{"compound": "amorphous Ga2O3", "system": "O atom (bonded to 3 Ga at 1.84 to 1.87 Å), defect-free, quenched sample 4", "method": "LAK on r2SCAN geometries", "remark": "such values missed their lab check; a learned potential made the glass", "quadrupole coupling C_Q of ¹⁷O [MHz]": 5.41}
{"compound": "CoSi2 (cobalt disilicide)", "space_group": "Fm-3m, cubic", "system": "free-standing (111) nanofilm (thickness 0.51 nm), 5-layer slab, Si-terminated on both sides, outermost Si–Si interlayer spacing 1.53 Å before relaxation, transport along [10-1] at 300 K", "method": "PBEsol on rescaled r2SCAN geometries", "remark": "not checked against measurements", "ballistic conductance per width (Fermi level shifted by -0.2 eV) [G₀/nm]": 7.30, "ballistic conductance per width (Fermi level shifted by -0.1 eV) [G₀/nm]": 6.50, "ballistic conductance per width (Fermi level shifted by +0.1 eV) [G₀/nm]": 6.09, "ballistic conductance per width (Fermi level shifted by +0.2 eV) [G₀/nm]": 5.83}
{"compound": "the reaction Mo((CH3)3CN)2(N(CH3)2)2* → Mo((CH3)3CN)(N(CH3)2)2* + (CH3)3CN* on Mo(321)", "method": "r2SCAN+rVV10//rev-vdW-DF2", "remark": "the same calculation in rev-vdW-DF2 missed its lab check; no saddle was found on the path", "energy of the proposed path's top above the adsorbed reactant [eV]": 0.12, "energy of the proposed path's top relative to the gas-phase reactant [eV]": -5.19}
{"compound": "gas-phase reaction ZnH(NEtMe) → ZnH2 + MeN=CHMe", "method": "transition-state theory on ωB97M-V//PBE0-D3(BJ)", "remark": "not checked against measurements", "log10 of the high-pressure rate constant in s⁻¹ (200 °C)": -5.0, "log10 of the high-pressure rate constant in s⁻¹ (300 °C)": -1.7, "log10 of the high-pressure rate constant in s⁻¹ (400 °C)": 0.6}
{"compound": "(0001) face of ruthenium with 25% of its hcp hollows filled by oxygen in a 2×2 superstructure", "system": "I atom (bonded to 3 Ru of the surface; one of 3 alike) of reacted TiI4 (split into ITi (on O and Ru) and 3 × I (on Ru)), adsorbed at an areal density of 0.99/nm²", "method": "PBEsol ΔSCF on r2SCAN+rVV10 geometries", "remark": "not checked against measurements; other products may be lower", "core-level I 3d5/2 binding-energy shift (relative to I bonded to Ti in gaseous titanium tetraiodide, after adding the adsorbate-free surface's work function) [eV]": -1.08}
{"compound": "Cu(111) with adsorbed NH2NH", "method": "rev-vdW-DF2", "net Bader charge on the adsorbate [e]": -0.38, "work function change on adsorption (one adsorbate per 0.9 nm²) [eV]": -1.02, "highest harmonic wavenumber of the adsorbate [cm-1]": 3363}
{"compound": "HfO2/SiO2/strained-Si0.75Ge0.25(001) stack (Si in-plane lattice parameter)", "system": "Si atom (bonded to 1 H at 1.65 Å, 2 Si at 2.33 to 2.34 Å and 2 Ge at 2.37 to 2.56 Å; bonded to the added H; 7.5 Å into the Si0.75Ge0.25 from the Si0.75Ge0.25/SiO2 interface at the channel's upper face) at interstitial H (charge -1; 7.5 Å into the Si0.75Ge0.25 from the Si0.75Ge0.25/SiO2 interface at the channel's lower face) in a stack", "method": "HSE06 hybrid DFT", "remark": "one small model of the interface; the alloy is an ordered stand-in", "intrinsic-atomic-orbital (IAO) charge of Si (ground state) [e]": 0.11}
{"compound": "a shorted capacitor of polar (Pca21) Hf0.5Zr0.5O2 (001) between Si-ended CoSi2(001) electrodes", "system": "6 cation planes thick, ordered alloy, fluorite-type CoSi2 strained to fit the film, abrupt single-domain model, polarization counted from cubic fluorite, at the interface that the polarization points toward", "method": "r2SCAN+rVV10", "remark": "not checked against measurements; the electrode is strained by up to 5.1%", "areal density of contacts from the film's O to the electrode's Si [per nm²]": 7.6, "shortest length of contacts from the film's O to the electrode's Si [Å]": 1.73, "mean length of contacts from the film's O to the electrode's Si [Å]": 1.73, "areal density of contacts from the film's Zr to the electrode's Si [per nm²]": 15.1, "shortest length of contacts from the film's Zr to the electrode's Si [Å]": 2.82, "mean length of contacts from the film's Zr to the electrode's Si [Å]": 2.93}
{"compound": "Co at the [1-10]-tilt Σ11 (113) symmetric grain boundary in fcc Rh", "system": "occupying Rh lattice sites, 8.35 solutes per nm²", "method": "DFT-LDA", "magnetic moment of the Co solute [μB]": 1.60}
{"compound": "a-SiN:H ([H] = 20 at.%, cell composition Si44N62H26)", "system": "one H2O molecule, at rest in the lowest-energy site of one cell, centered 2.13 Å from the nearest atom of the pristine glass, shortest contact H–N 1.90 Å", "method": "r2SCAN+rVV10", "remark": "the glass is a bond-switching model; for the intact gas, which may also react with the glass", "harmonic wavenumber of the guest with the glass held still (7th highest mode) [cm-1]": 190, "harmonic wavenumber of the guest with the glass held still (8th highest mode) [cm-1]": 140, "harmonic wavenumber of the guest with the glass held still (9th highest mode) [cm-1]": 90}
{"compound": "fluorinated monoclinic HfO2(-111) with a surface F density of 18.3 × 10¹⁴ cm⁻²", "system": "surface Hf atom (bonded to 4 F and O, and to 2 N of the adsorbate; 0.1 Å below the adsorbate-free surface's top heavy atom) beside intact adsorbed SiMe2(NMe2)2, adsorbed at an areal density of 0.76/nm²", "method": "r2SCAN+rVV10", "remark": "the surface is metastable, as it has a lower form; a bond of the surface opens", "shortest bond length Hf-F [Å]": 1.91, "longest bond length Hf-F [Å]": 2.14, "bond length Hf-O [Å]": 2.07, "shortest bond length Hf-N (to the adsorbate) [Å]": 2.34, "longest bond length Hf-N (to the adsorbate) [Å]": 2.46}
{"compound": "free pair of neutral indium and tellurium atoms", "system": "ΔE = E_pair − ΣE_atom, lowest electronic state identified", "method": "scalar-relativistic Hartree-Fock", "remark": "not checked against measurements", "interaction energy (1.4 Å apart) [eV]": 53.44, "interaction energy (1.5 Å apart) [eV]": 35.56, "interaction energy (1.6 Å apart) [eV]": 23.59, "interaction energy (1.8 Å apart) [eV]": 9.794, "interaction energy (2 Å apart) [eV]": 3.230, "interaction energy (2.2 Å apart) [eV]": 0.259}